Simulation summary

When a (110)-oriented surface of chalcopyrite MgSiAs2 (4.2 Å thick) is calculated with DFT (PBE), the valence band maximum below the vacuum level is 5.4 eV.

We ran r2SCAN meta-GGA on a (110)-oriented surface of hafnium titanium carbide Hf2TiC3 (I4/mmm) (9.1 Å thick) and found that its electronic density of states near the Fermi level (within about 0.2 eV) is 0.141 states/eV per atom.

We ran r2SCAN+rVV10 on the neutral indium vacancy (VIn) (site 2 of 6) in gallium indium phosphide GaIn6P7 (R3m) (42 atoms per supercell, pure elements as reference) (remark: doubtful: it includes the strain energy of another functional's geometry) and found that its ΔE_f is 4.7 eV.

We ran DFT (PBE) on a selenium-for-iodine substitution (SeI) (4-fold site) in hexagonal BaI2 (x_Se = 5.56%) and found that its lattice constant a is 9.251 Å, its c is 5.303 Å, its doped-site bond distance d_avg, averaged over the 4 nearest neighbours is 3.264 Å and its relative change in volume per atom is -0.453 %.

When a free-standing 2D crystal of VOBr (Pmmn) (thickness 1 layer) is calculated with PBE+D3(BJ), the cleavage energy E_cl is 0.3 J/m².

We ran DFT (PBE) on a silicon-for-aluminum substitution (SiAl) (next to 8 Al and 4 Ta) in intermetallic Ta3Al5 (P4/mmm) (x_Si = 5%) and found that its electronic density of states near the Fermi level (within about 0.4 eV) is 0.449 states/eV per atom.

When SnPtS2Se2 (C2/m) is calculated with PBE+D3(BJ), the lattice constant a is 12.87 Å, the b-axis lattice constant is 3.684 Å, the c is 6.381 Å, the mass density is 6.619 g/cm^3, the mean nearest-neighbour (NN) spacing is 2.486 Å and the conventional unit cell angle β is 117.2 deg.

When a (11-20)-oriented surface of titanium tungsten nitride TiWN (P3m1) (7.5 Å thick) is calculated with DFT (PBEsol), the WF is 3.7 eV.

When Al4Se3S (P3m1) is calculated with HSE06+D3(BJ), the calculated maximum gap around the Fermi energy is 1.794 eV and the calculated electronic gap between occupied and empty levels is 1.794 eV.

When a (10-10)-oriented surface of NiAs-type CrTe (7.0 Å thick) is calculated with revPBE, the electronic density of states near the Fermi level (within about 0.2 eV) is 0.383 states/eV per atom, the spin polarization ratio near the Fermi energy is 27.12 % and the highest spin moment of any atom is 4.044 μ_B.

When a neutral Hf vacancy in HfZrO4 (P21/m) (24-atom cell) is calculated with r2SCAN+rVV10, the M_tot per cell is 4 μ_B and the highest spin moment of any atom is 0.724 μ_B.

When ordered In1.5Ga0.5O3 (R3) is calculated with DFT (PBE), the lattice constant a is 5.455 Å and the c is 14.45 Å.